DFT results

Sr5Se7 in P-1; r2SCAN+rVV10; bulk over shear modulus 2.26; longitudinal sound speed 3.71 km/s; transverse sound speed 1.96 km/s; mean sound speed 2.19 km/s; Debye temperature 207 K; minimum lattice thermal conductivity 0.43 W/(m K)
spinel Li2Mn3NiO8; r2SCAN+U; effective density of valence states at 300 K 2.1e+21 per cm³; distance to the next valence band of its spin 0.00 eV; distance to the valence top of the other spin 0.50 eV